Calculated properties

Within RPBE//rev-vdW-DF2, CH3C(CH3)NH2* → CH3C(CH3)NH* + H* on Rh(111) is found to have an activation barrier from the adsorbed reactant of 1.36 eV.